{"compound": "hydroxylated (-111) surface of monoclinic HfO2 with 2.3 terminal and 2.3 bridging OH groups per nm²", "system": "surface O atom (bonded to H and Hf, and to Ta of the adsorbate; 0.1 Å above the adsorbate-free surface's top heavy atom) beside the adsorbed product of the step O-H* + Ta(NMe2)5 → O-Ta(NMe2)4* + HNMe2, coverage 0.76 per nm²", "method": "r²SCAN+rVV10", "remark": "the product may have lower forms", "bonded O–H distance [angstrom]": 0.96, "bonded O–Hf distance [angstrom]": 2.16, "O–Ta(ads) bond length [angstrom]": 2.21}
{"compound": "(0001)-oriented hexagonal La2O3 with a hydroxylated surface carrying 10.0 OH sites per nm²", "system": "surface O atom (bonded to H and 2 La, and to Si of the adsorbate; donating an H bond to O; 0.2 Å above the adsorbate-free surface's top heavy atom) beside the adsorbed product of the step O-H* + Si2Cl6 → O-Si(SiCl3)Cl2* + HCl (SiCl3 = trichlorosilyl), coverage 0.83 per nm²", "method": "r²SCAN+rVV10", "remark": "one of several forms of this termination; the surface is metastable, as it has a lower form; the product may have lower forms", "bonded O–H distance [angstrom]": 0.99, "shortest O-La bond distance [angstrom]": 2.70, "maximum O–La bond length [angstrom]": 2.72, "O–Si(ads) bond length [angstrom]": 1.78, "d(H···O) of the donated H-bond [angstrom]": 1.79}
{"compound": "hydroxylated (-111) surface of monoclinic ZrO2 with 4.5 bridging OH groups per nm²", "system": "surface O atom (bonded to H and Zr; accepting an H bond from O; 0.4 Å above the adsorbate-free surface's top heavy atom) beside intact adsorbed MeSO3H, coverage 0.75 per nm²", "method": "r²SCAN+rVV10", "remark": "at best metastable, as a reacted form is lower; a bond of the surface opens", "bonded O–H distance [angstrom]": 0.96, "bonded O–Zr distance [angstrom]": 2.05, "accepted H-bond length (H···acceptor, O donor) [angstrom]": 2.18}
{"compound": "hydroxylated anatase TiO2(001), with 4.7 terminal OH per nm²", "system": "surface O atom (bonded to H and 2 Ti; 1.1 Å below the adsorbate-free surface's top heavy atom) beside the adsorbed product of the step O-H* + TiCl4 → O-TiCl3* + HCl, coverage 0.78 per nm²", "method": "r²SCAN+rVV10", "remark": "the real surface's full reconstruction is left out; the product may have lower forms", "bonded O–H distance [angstrom]": 0.97, "shortest O-Ti bond distance [angstrom]": 1.93, "maximum O–Ti bond length [angstrom]": 2.21}
{"compound": "hydroxylated α-cristobalite SiO2(101) (single silanols, 4.9 OH/nm²)", "system": "surface O atom (bonded to H and Si, and to Sr of the adsorbate; 0.4 Å below the adsorbate-free surface's top heavy atom) beside intact adsorbed SrCp2, coverage 0.61 per nm²", "method": "r²SCAN+rVV10", "bonded O–H distance [angstrom]": 0.98, "bonded O–Si distance [angstrom]": 1.62, "O–Sr(ads) bond length [angstrom]": 2.89}
{"compound": "non-crystalline Ta2O5 carrying 4.7 OH per nm² of surface", "system": "surface O atom (bonded to H and Ta, and to Al of the adsorbate; 2.2 Å below the adsorbate-free surface's top heavy atom) beside the adsorbed product of the step O-H* + AlEt3 → O-AlEt2* + C2H6, coverage 0.79 per nm²", "method": "r²SCAN+rVV10", "remark": "one small patch, and a learned potential made the glass; the surface is metastable, as it has a lower form; the product may have lower forms", "bonded O–H distance [angstrom]": 0.97, "bonded O–Ta distance [angstrom]": 2.13, "O–Al(ads) bond length [angstrom]": 1.88}
{"compound": "clean (1-102)-oriented α-Al2O3 surface", "system": "surface O atom (bonded to H and 3 Al; donating an H bond to Cl; 0.1 Å above the adsorbate-free surface's top heavy atom) beside reacted HCl (split into Cl (on Al) and H (on O)), coverage 0.82 per nm²", "method": "r²SCAN+rVV10", "remark": "other products may be lower", "bonded O–H distance [angstrom]": 0.99, "shortest O-Al bond distance [angstrom]": 1.85, "maximum O–Al bond length [angstrom]": 2.17, "d(H···Cl) of the donated H-bond [angstrom]": 2.05}
{"compound": "uncovered (111) face of palladium", "system": "O atom (bonded to H and C, and to Pd of the surface) of intact adsorbed iPrOH, coverage 0.95 per nm²", "method": "r²SCAN+rVV10", "bonded O–H distance [angstrom]": 0.97, "bonded O–C distance [angstrom]": 1.45, "length of the O-Pd bond to the substrate [angstrom]": 2.30, "height above the topmost non-hydrogen atom of the adsorbate-free surface [angstrom]": 2.3}